formula & space group & case & method & remark & energy relative to the Pmmm structure [meV/atom] \\
\hline
orthorhombic CsSnI$_2$Br & Pmmm & initial symmetry P21/m & PBEsol & - & -0.010 \\
monoclinic KAgO$_2$ & C2/m & - & AM05 & doubtful: it includes the strain energy of another functional's geometry & 0.540 \\